{"formula": "PbSi2N4", "sg": "I-42d", "xc": "GGA-PBE", "elastic constant C33 [GPa]": 180.7, "elastic constant C44 [GPa]": 120.3, "Poisson's ratio (Hill average)": 0.294, "longitudinal speed of sound in a polycrystal [km/s]": 6.637, "transverse speed of sound in a polycrystal [km/s]": 3.582, "elastic Debye temperature [K]": 519.1}